Task: estimate the LAK on r2SCAN geometries result for an In atom (bonded to 5 O; to 6 O without the defect; 2.73 Å from the defect) at interstitial H (charge +1; as a hydroxyl; nearest metals Ga at 2.5 Å, In at 2.6 Å, In at 2.7 Å, In at 2.9 Å and Ga at 2.9 Å) in non-crystalline InGaZnO4 (remark: such values missed their lab check, which had only other elements; a learned potential made the glass; includes a lasting rearrangement of the glass).
Answer: indium-115 quadrupolar coupling C_Q 111 MHz